r2SCAN predicts that TlPb3Te4 [Pm-3m] has a density of 8.06 g/cm³, an energy above competing phases of 29 meV/atom, a cohesive energy of 2.87 eV/atom and a states at Fermi level of 0.37 per eV per atom.
r2SCAN predicts that the (001) facet of Na2Ge2O5 (sodium digermanate) [P2_1/c] has a surface energy of 0.38 J/m2.
r2SCAN predicts that G-phase Sc6Co16Si7 has a calculated band gap of 0.00 eV.
r2SCANh predicts that Mg8Be8PbSn15P32 [P1] has a calculated band gap with spin-orbit coupling of 0.91 eV, a density of 3.79 g/cm³ and an energy above competing phases of 75 meV/atom.
r2SCAN gives Mn7Al6B28 [P6/m] a net moment of 0.00 μB/atom.
r2SCAN gives Ir4SiTe7 [R3] an energy of formation of -0.31 eV/atom.
r2SCAN+rVV10 gives Cu3VTe4 (copper vanadium telluride) [P-42m] a volume of 24.6 Å³/atom.
r2SCAN+rVV10 predicts that Ba2YO3 [I4mm] (remark: the magnetic order is undecided) has a net moment of 0.17 μB/atom.